RPBE gives a (010)-oriented surface of Ag$_3$In$_2$Mn in No. 6 (slab: large) (remark: relaxed again to a volume 12% larger than its try's) a RPBE-calculated hydrogen adsorption energy ΔE_H* of 0.24 eV, a RPBE adsorption energy of CO of -0.69 eV and an E$_{ads}$(H) − E$_{ads}$(CO) (RPBE) of 0.94 eV.
r2SCAN gives C$_2$Hf$_8$N$_8$Sr in No. 10 a calculated band gap of 0.00 eV.
BEEF-vdW predicts that GaHf2AsSeS in P-4m2 (compare: mixture) has a formation energy calculated with the BEEF-vdW functional of -0.975 eV per atom, a Bayesian error estimate for the energy of formation (BEEF-vdW) of 0.129 eV per atom, a spread in the energy relative to the mixture of competing phases of 50 meV/atom and a fraction of the ensemble in which it is lower in energy than the mixture of competing phases of 10 %.
r2SCAN predicts that Li2Ti4N5 in C2/m has a net spin moment of 0.00 Bohr magnetons per atom.
PBEsol predicts that Ba8Ga3 in P-1 has a cell volume per atom of 39.3 Å^3/atom.
r2SCAN gives Li4Ru6Ga2Al5 in I4/mmm a compression modulus of 64 GPa.
HSE06 gives LiN$_3$Si$_2$ in No. 36 a calculated minimum direct energy gap of 6.99 eV, a D$_{calc}$ of 3.01 g/cm^3 and an energy above the convex hull of competing phases of -106 meV/atom.
r2SCAN gives Ta12MoO33 in C2 a ΔH$_f$ of -3.02 eV per atom.